Calculated properties

Compound	Method	Remark	Result
a-ZrO2 with a W3Tc overlayer	r²SCAN with HSE06 band edges	a learned potential made the glass; doubtful	φ_Bp 3.85 eV
4H-SiC with an a-Ga0.7Hf0.3O1.65 overlayer	r²SCAN with hybrid band edges	a learned potential made the glass	valence band offset (barrier for holes) 2.23 eV
a-SiO2 with a TaZn overlayer	r²SCAN with HSE06 band edges	a learned potential made the glass; doubtful	φ_Bp 5.24 eV
Ir3Co on amorphous HfO2	r²SCAN with HSE06 band edges	a learned potential made the glass; doubtful	φ_Bp 3.18 eV